DFT results

crystal; symmetry; functional; remark; energy of mixing from In2CrO6 and Sc2CrO6 in the I-42m structure [meV/atom]
Sc3InCr2O12; #38; LDA+U; doubtful: it includes the strain energy of another functional's geometry; 11.84